DFT results

MgV2O4 in I4_1/a, tetragonal, temperature: 600; HSE06; fractional four-phonon scattering rate Γ_4/Γ_tot of heat-carrying phonons at 600 K from the HSE06 Boltzmann transport equation (BTE): 6.6 %; phonon MFP at 50% of cumulative κ_L at 600 K from the HSE06 Boltzmann transport equation: 46.3 nm
rhombohedral LaCrO3, temperature: 600; HSE06; fractional four-phonon scattering rate Γ_4/Γ_tot of heat-carrying phonons at 600 K from the HSE06 Boltzmann transport equation (BTE): 28.8 %; phonon MFP at 50% of cumulative κ_L at 600 K from the HSE06 Boltzmann transport equation: 1.1 nm
AlVO3 in R3c, rhombohedral, temperature: 600; HSE06; fractional four-phonon scattering rate Γ_4/Γ_tot of heat-carrying phonons at 600 K from the HSE06 Boltzmann transport equation (BTE): 5.8 %; phonon MFP at 50% of cumulative κ_L at 600 K from the HSE06 Boltzmann transport equation: 12.6 nm